Simulation summary

1. C₈H₃B₂Br₄MnO₃ (space group P1̄): r²SCAN+rVV10 electron density of states mass 5.9 m_e, effective density of conduction states at 300 K 3.6e+20 per cm³, distance to the next conduction band 0.07 eV, hole mass 45 m_e, hole density of states mass 15 m_e, effective density of valence states at 300 K 1.5e+21 per cm³
2. C₁₅H₁₃NO₃ (space group P1̄): r²SCAN+rVV10 nearest neighbours (C–H) 1.08 Å, nearest neighbours (O–N) 1.22 Å, nearest neighbours (C–O) 1.38 Å, nearest neighbours (C–C) 1.39 Å
3. CsFeAlH6 (space group P312): r2SCAN energy above hull 0.0 meV/atom, cohesive energy 2.77 eV/atom, density 3.49 g/cm³
4. CaPuCl₆ (space group R3̄): r²SCAN+U mean Bader charge (Ca) 1.63 e, mean Bader charge (Pu) 2.33 e, mean Bader charge (Cl) -0.66 e